Computed values

rev-vdW-DF2//r²SCAN+rVV10 run on Ru(0001) with 1.0 F per nm² on its terrace, etch step *RuO + *F → RuOF(g) (the Ru is an adatom, and takes F from the terrace), 1.01 nm² cell (remark: not checked against measurements; its electronic state is in doubt; the open-shell product is less sure) finished: reaction energy to the separated products = 4.65 eV